First-principles data

We ran r2SCAN+SOC on orthorhombic KPb2LaCl8 in Pmmm and found that its spin splitting ΔEVB is 0.00 meV, its valence-band spin-splitting constant is 0.00 eV Å, its CB spin splitting is 0.00 meV and its spin-splitting parameter α of the conduction band is 0.00 eV Å. We ran r2SCAN+SOC on KCuTe in P-6m2 and found that its spin splitting ΔEVB is 0.00 meV and its CB spin splitting is 0.00 meV. When orthorhombic Tl2SrSiO4 in Pmn2_1 is calculated with r2SCAN+SOC, the spin splitting ΔEVB is 0.00 meV, the valence-band spin-splitting constant is 0.14 eV Å, the CB spin splitting is 0.00 meV and the spin-splitting parameter α of the conduction band is 0.21 eV Å. We ran r2SCAN+SOC on triclinic C30H32N2O8 in P-1 and found that its spin splitting ΔEVB is 0.00 meV, its valence-band spin-splitting constant is 0.00 eV Å, its CB spin splitting is 0.00 meV and its spin-splitting parameter α of the conduction band is 0.00 eV Å. We ran r2SCAN+SOC on tetragonal silver yttrium molybdate in I-4m2 and found that its spin splitting ΔEVB is 0.00 meV and its CB spin splitting is 0.00 meV. We ran r2SCAN+SOC on monoclinic ordered Cs0.5Na0.5BeF3 in C2/c and found that its spin splitting ΔEVB is 0.00 meV, its valence-band spin-splitting constant is 0.00 eV Å, its CB spin splitting is 0.00 meV and its spin-splitting parameter α of the conduction band is 0.00 eV Å. When triclinic IrSi3P3 in P1 is calculated with r2SCAN+SOC, the spin splitting ΔEVB is 47 meV and the CB spin splitting is 30 meV. We ran r2SCAN+SOC on Cs2RbK2ReO6 in C2/m and found that its spin splitting ΔEVB is 0.00 meV, its valence-band spin-splitting constant is 0.00 eV Å, its CB spin splitting is 0.00 meV and its spin-splitting parameter α of the conduction band is 0.00 eV Å.